Calculated properties

| Crystal | Symmetry | Functional | Result |
|---|---|---|---|
| monoclinic palladium(II) fluoride | P2_1/c, monoclinic | DFT (r2SCAN) | maximum local magnetic moment 1.35 μ_B; μ_0M_s 0.00 T; energy by which FM order is favored over the best competing order -100 meV per magnetic atom |
| monoclinic NiZnLa3SrO8 | Cm, monoclinic | r2SCAN+U | maximum local magnetic moment 0.96 μ_B; μ_0M_s 0.00 T; energy by which FM order is favored over the best competing order -4 meV per magnetic atom |
| cubic GaCr | Fd-3m, cubic | HSE06+D3 | maximum local magnetic moment 3.62 μ_B; μ_0M_s 0.00 T; energy by which FM order is favored over the best competing order -514 meV per magnetic atom |
| tetragonal ZnNiMn2C | P4/mmm, tetragonal | DFT (r2SCAN) | maximum local magnetic moment 3.12 μ_B; μ_0M_s 0.00 T; magnitude of the spin polarisation P at the Fermi energy 0.0 %; energy by which FM order is favored over the best competing order -47 meV per magnetic atom |